First-principles data

amorphous InGaZnO4 of low density (5.24 g/cm³), In atom (bonded to 5 O; 2.89 Å from the defect) at an O vacancy holding two H (charge +2; as one H on metal and a hydroxyl; the missing O was bonded to 2 Ga and 1 Zn; nearest metals Ga at 1.9 Å, Ga at 1.9 Å, Zn at 2.6 Å, In at 3.6 Å and Ga at 3.8 Å) by DFT-r2SCAN (remark: such values missed their lab check, which had only other elements; a learned potential made the glass; the sign means little, as η is near 1) → quadrupole coupling C_Q of ¹¹⁵In 285 MHz, field-gradient asymmetry η 0.94